wurtzite beryllium monoxide in P6₃mc, no. 186, interstitial Si atom (Siᵢ), in the growth that favours it most, with chemical potentials relative to the elements of 0 eV for Si | r2SCAN with HSE06 band edges (remark: a lower state may be missing; an unsure finite-size correction; not checked against measurements) | formation energy E_f of the defect with charge +4 for a Fermi level at the top of the valence band: -7.00 eV | formation energy E_f of the defect with charge +3 for a Fermi level at the top of the valence band: -3.05 eV | formation energy E_f of the defect with charge +2 for a Fermi level at the top of the valence band: 0.70 eV | E_form (E_F at midgap): 10.26 eV